{"compound": "diamond cubic silicon", "space_group": "#227", "system": "(Cr_i–Au_Si) defect complex, most stable geometry for each charge state", "method": "DFT-HSE06", "change in formation energy at a hydrostatic volume change of -1.5% (charge -1, Fermi level at the valence band top) [meV]": 98, "change in formation energy at a hydrostatic volume change of +1.5% (charge -1, Fermi level at the valence band top) [meV]": -97, "change in formation energy at -2% biaxial strain in the (001) plane in the most favourable orientation (charge -1, Fermi level at the valence band top) [meV]": -28, "change in formation energy at +2% biaxial strain in the (001) plane in the most favourable orientation (charge -1, Fermi level at the valence band top) [meV]": -443, "change in formation energy at -1% strain under uniaxial stress along [110] in the most favourable orientation (charge -1, Fermi level at the valence band top) [meV]": -92, "change in formation energy at +1% strain under uniaxial stress along [110] in the most favourable orientation (charge -1, Fermi level at the valence band top) [meV]": -106}
{"compound": "alpha-gallium nitride", "system": "(P_N–Fe_Ga) defect complex, most stable geometry for each charge state", "method": "DFT-HSE06", "remark": "not checked against measurements", "change in formation energy at a hydrostatic volume change of -1.5% (charge -1, Fermi level at the valence band top) [meV]": 302, "change in formation energy at a hydrostatic volume change of +1.5% (charge -1, Fermi level at the valence band top) [meV]": -296, "change in formation energy at -2% biaxial strain in the (001) plane (charge -1, Fermi level at the valence band top) [meV]": 578, "change in formation energy at +2% biaxial strain in the (001) plane (charge -1, Fermi level at the valence band top) [meV]": -731, "change in formation energy at -1% strain under uniaxial stress along [100] in the most favourable orientation (charge -1, Fermi level at the valence band top) [meV]": 55, "change in formation energy at +1% strain under uniaxial stress along [100] in the most favourable orientation (charge -1, Fermi level at the valence band top) [meV]": -145}
{"compound": "zircon-type hafnium silicate", "system": "(Si_Hf–B_Si) defect complex, most stable geometry for each charge state", "method": "DFT-HSE06", "remark": "the supercell may bias an open shell's anisotropy; not checked against measurements", "change in formation energy at a hydrostatic volume change of -1.5% (charge -2, Fermi level at the valence band top) [meV]": -78, "change in formation energy at a hydrostatic volume change of +1.5% (charge -2, Fermi level at the valence band top) [meV]": 25, "change in formation energy at -2% biaxial strain in the (001) plane (charge -2, Fermi level at the valence band top) [meV]": -264, "change in formation energy at +2% biaxial strain in the (001) plane (charge -2, Fermi level at the valence band top) [meV]": -42, "change in formation energy at -1% strain under uniaxial stress along [100] in the most favourable orientation (charge -2, Fermi level at the valence band top) [meV]": -94, "change in formation energy at +1% strain under uniaxial stress along [100] in the most favourable orientation (charge -2, Fermi level at the valence band top) [meV]": -34}
{"compound": "alpha-alumina", "system": "Tc_Al, most stable geometry for each charge state", "method": "DFT-HSE06", "remark": "the supercell may bias an open shell's anisotropy; not checked against measurements", "change in formation energy at a hydrostatic volume change of -1.5% (charge +1, Fermi level at the valence band top) [meV]": 172, "change in formation energy at a hydrostatic volume change of +1.5% (charge +1, Fermi level at the valence band top) [meV]": -164, "change in formation energy at -2% biaxial strain in the (001) plane (charge +1, Fermi level at the valence band top) [meV]": 417, "change in formation energy at +2% biaxial strain in the (001) plane (charge +1, Fermi level at the valence band top) [meV]": -188, "change in formation energy at -1% strain under uniaxial stress along [100] in the most favourable orientation (charge +1, Fermi level at the valence band top) [meV]": 73, "change in formation energy at +1% strain under uniaxial stress along [100] in the most favourable orientation (charge +1, Fermi level at the valence band top) [meV]": -33}
{"compound": "α-quartz silica", "space_group": "#154", "system": "(V_Si–Ge_Si) defect complex, most stable geometry for each charge state", "method": "DFT-HSE06", "remark": "depends on the cell's size; the supercell may bias an open shell's anisotropy; not checked against measurements", "change in formation energy at a hydrostatic volume change of -1.5% (charge -1, Fermi level at the valence band top) [meV]": -169, "change in formation energy at a hydrostatic volume change of +1.5% (charge -1, Fermi level at the valence band top) [meV]": 182, "change in formation energy at -2% biaxial strain in the (001) plane (charge -1, Fermi level at the valence band top) [meV]": -406, "change in formation energy at -1% strain under uniaxial stress along [100] in the most favourable orientation (charge -1, Fermi level at the valence band top) [meV]": -310, "change in formation energy at +1% strain under uniaxial stress along [100] in the most favourable orientation (charge -1, Fermi level at the valence band top) [meV]": -50}
{"compound": "HZO", "space_group": "#7", "system": "(La_Hf–F_O) defect complex, ordered alloy, lowest-energy configuration for each charge state", "method": "DFT-HSE06", "remark": "not checked against measurements", "change in formation energy at a hydrostatic volume change of -1.5% (charge -2, Fermi level at the valence band top) [meV]": 380, "change in formation energy at a hydrostatic volume change of +1.5% (charge -2, Fermi level at the valence band top) [meV]": -362, "change in formation energy at -2% biaxial strain in the (001) plane (charge -2, Fermi level at the valence band top) [meV]": 427, "change in formation energy at +2% biaxial strain in the (001) plane (charge -2, Fermi level at the valence band top) [meV]": -523, "change in formation energy at -1% strain under uniaxial stress along [100] (charge -2, Fermi level at the valence band top) [meV]": 38, "change in formation energy at +1% strain under uniaxial stress along [100] (charge -2, Fermi level at the valence band top) [meV]": -40}
{"compound": "beta-gallium oxide", "system": "(Hf_Ga–Fe_Ga) defect complex, most stable geometry for each charge state", "method": "DFT-HSE06", "remark": "the supercell may bias an open shell's anisotropy; not checked against measurements", "change in formation energy at a hydrostatic volume change of -1.5% (charge 0) [meV]": 214, "change in formation energy at a hydrostatic volume change of +1.5% (charge 0) [meV]": -210, "change in formation energy at -2% biaxial strain in the (001) plane (charge 0) [meV]": 342, "change in formation energy at +2% biaxial strain in the (001) plane (charge 0) [meV]": -377, "change in formation energy at -1% strain under uniaxial stress along [100] (charge 0) [meV]": 42, "change in formation energy at +1% strain under uniaxial stress along [100] (charge 0) [meV]": -41}
{"compound": "monoclinic HfO2", "space_group": "P21/c", "system": "Ca on Hf's site next to interstitial H, in its lowest form at each charge", "method": "DFT-HSE06", "remark": "the pair may not be bound; not checked against measurements", "change in formation energy at a hydrostatic volume change of -1.5% (charge -3, Fermi level at the valence band top) [meV]": 273, "change in formation energy at a hydrostatic volume change of +1.5% (charge -3, Fermi level at the valence band top) [meV]": -219, "change in formation energy at +2% biaxial strain in the (001) plane (charge -3, Fermi level at the valence band top) [meV]": -510, "change in formation energy at -1% strain under uniaxial stress along [100] (charge -3, Fermi level at the valence band top) [meV]": 186, "change in formation energy at +1% strain under uniaxial stress along [100] (charge -3, Fermi level at the valence band top) [meV]": -187}
{"compound": "beta-silicon nitride", "space_group": "#176", "system": "(P_Si–Mg_Si) defect complex, most stable geometry for each charge state", "method": "DFT-HSE06", "remark": "not checked against measurements", "change in formation energy at a hydrostatic volume change of -1.5% (charge -1, Fermi level at the valence band top) [meV]": 149, "change in formation energy at a hydrostatic volume change of +1.5% (charge -1, Fermi level at the valence band top) [meV]": -152, "change in formation energy at -2% biaxial strain in the (001) plane (charge -1, Fermi level at the valence band top) [meV]": 180, "change in formation energy at +2% biaxial strain in the (001) plane (charge -1, Fermi level at the valence band top) [meV]": -250, "change in formation energy at -1% strain under uniaxial stress along [100] in the most favourable orientation (charge -1, Fermi level at the valence band top) [meV]": 4, "change in formation energy at +1% strain under uniaxial stress along [100] in the most favourable orientation (charge -1, Fermi level at the valence band top) [meV]": -60}
{"compound": "zinc-blende gallium antimonide", "system": "V_Ga, most stable geometry for each charge state", "method": "DFT-HSE06", "remark": "the spin is unsure; not checked against measurements", "change in formation energy at a hydrostatic volume change of -1.5% (charge -1, Fermi level at the valence band top) [meV]": -125, "change in formation energy at a hydrostatic volume change of +1.5% (charge -1, Fermi level at the valence band top) [meV]": 104, "change in formation energy at -2% biaxial strain in the (001) plane in the most favourable orientation (charge -1, Fermi level at the valence band top) [meV]": -449, "change in formation energy at +2% biaxial strain in the (001) plane in the most favourable orientation (charge -1, Fermi level at the valence band top) [meV]": -71, "change in formation energy at -1% strain under uniaxial stress along [110] in the most favourable orientation (charge -1, Fermi level at the valence band top) [meV]": -138, "change in formation energy at +1% strain under uniaxial stress along [110] in the most favourable orientation (charge -1, Fermi level at the valence band top) [meV]": -39}
{"compound": "zinc-blende gallium arsenide", "system": "Ag_Ga, most stable geometry for each charge state", "method": "DFT-HSE06", "change in formation energy at a hydrostatic volume change of -1.5% (charge -2, Fermi level at the valence band top) [meV]": 51, "change in formation energy at a hydrostatic volume change of +1.5% (charge -2, Fermi level at the valence band top) [meV]": -52, "change in formation energy at -2% biaxial strain in the (001) plane in the most favourable orientation (charge -2, Fermi level at the valence band top) [meV]": -98, "change in formation energy at +2% biaxial strain in the (001) plane in the most favourable orientation (charge -2, Fermi level at the valence band top) [meV]": -368, "change in formation energy at -1% strain under uniaxial stress along [110] in the most favourable orientation (charge -2, Fermi level at the valence band top) [meV]": -102, "change in formation energy at +1% strain under uniaxial stress along [110] in the most favourable orientation (charge -2, Fermi level at the valence band top) [meV]": -89}
{"compound": "4H-silicon carbide", "system": "(C_i–Ti_Si) defect complex, most stable geometry for each charge state", "method": "DFT-HSE06", "remark": "not checked against measurements", "change in formation energy at a hydrostatic volume change of -1.5% (charge +2, Fermi level at the valence band top) [meV]": 316, "change in formation energy at a hydrostatic volume change of +1.5% (charge +2, Fermi level at the valence band top) [meV]": -308, "change in formation energy at -2% biaxial strain in the (001) plane (charge +2, Fermi level at the valence band top) [meV]": 1217, "change in formation energy at +2% biaxial strain in the (001) plane (charge +2, Fermi level at the valence band top) [meV]": -924, "change in formation energy at -1% strain under uniaxial stress along [100] in the most favourable orientation (charge +2, Fermi level at the valence band top) [meV]": 311, "change in formation energy at +1% strain under uniaxial stress along [100] in the most favourable orientation (charge +2, Fermi level at the valence band top) [meV]": -173}
{"compound": "CuAu-I ordered InGaAs2", "space_group": "P-4m2", "system": "Cd on Ga's site, an ordered alloy, in its lowest form at each charge", "method": "DFT-HSE06", "remark": "not checked against measurements", "change in formation energy at a hydrostatic volume change of -1.5% (charge -1, Fermi level at the valence band top) [meV]": 61, "change in formation energy at a hydrostatic volume change of +1.5% (charge -1, Fermi level at the valence band top) [meV]": -60, "change in formation energy at -2% biaxial strain in the (001) plane (charge -1, Fermi level at the valence band top) [meV]": 33, "change in formation energy at +2% biaxial strain in the (001) plane (charge -1, Fermi level at the valence band top) [meV]": -86, "change in formation energy at -1% strain under uniaxial stress along [100] of the tetragonal cell (charge -1, Fermi level at the valence band top) [meV]": -29, "change in formation energy at +1% strain under uniaxial stress along [100] of the tetragonal cell (charge -1, Fermi level at the valence band top) [meV]": -47}
{"compound": "wurtzite AlN", "space_group": "P63mc", "system": "Zn on Al's site next to a vacancy of Al, in its lowest form at each charge", "method": "DFT-HSE06", "remark": "the spin is unsure; not checked against measurements", "change in formation energy at a hydrostatic volume change of -1.5% (charge -1, Fermi level at the valence band top) [meV]": 151, "change in formation energy at a hydrostatic volume change of +1.5% (charge -1, Fermi level at the valence band top) [meV]": -168, "change in formation energy at -2% biaxial strain in the (001) plane (charge -1, Fermi level at the valence band top) [meV]": 422, "change in formation energy at +2% biaxial strain in the (001) plane (charge -1, Fermi level at the valence band top) [meV]": -572, "change in formation energy at -1% strain under uniaxial stress along [100] in the most favourable orientation (charge -1, Fermi level at the valence band top) [meV]": 84, "change in formation energy at +1% strain under uniaxial stress along [100] in the most favourable orientation (charge -1, Fermi level at the valence band top) [meV]": -104}
{"compound": "zinc-blende ZnSe", "space_group": "F-43m", "system": "Au on Zn's site, in its lowest form at each charge", "method": "DFT-HSE06", "remark": "not checked against measurements", "change in formation energy at a hydrostatic volume change of -1.5% (charge -1, Fermi level at the valence band top) [meV]": 34, "change in formation energy at a hydrostatic volume change of +1.5% (charge -1, Fermi level at the valence band top) [meV]": -33, "change in formation energy at -2% biaxial strain in the (001) plane in the most favourable orientation (charge -1, Fermi level at the valence band top) [meV]": -28, "change in formation energy at +2% biaxial strain in the (001) plane in the most favourable orientation (charge -1, Fermi level at the valence band top) [meV]": -139, "change in formation energy at -1% strain under uniaxial stress along [110] in the most favourable orientation (charge -1, Fermi level at the valence band top) [meV]": -36, "change in formation energy at +1% strain under uniaxial stress along [110] in the most favourable orientation (charge -1, Fermi level at the valence band top) [meV]": -36}
{"compound": "cubic diamond (carbon)", "system": "(C_i–S_C) defect complex, most stable geometry for each charge state", "method": "DFT-HSE06", "change in formation energy at a hydrostatic volume change of -1.5% (charge +2, Fermi level at the valence band top) [meV]": 732, "change in formation energy at a hydrostatic volume change of +1.5% (charge +2, Fermi level at the valence band top) [meV]": -713, "change in formation energy at -2% biaxial strain in the (001) plane in the most favourable orientation (charge +2, Fermi level at the valence band top) [meV]": 1518, "change in formation energy at +2% biaxial strain in the (001) plane in the most favourable orientation (charge +2, Fermi level at the valence band top) [meV]": -1640, "change in formation energy at -1% strain under uniaxial stress along [110] in the most favourable orientation (charge +2, Fermi level at the valence band top) [meV]": 379, "change in formation energy at +1% strain under uniaxial stress along [110] in the most favourable orientation (charge +2, Fermi level at the valence band top) [meV]": -471}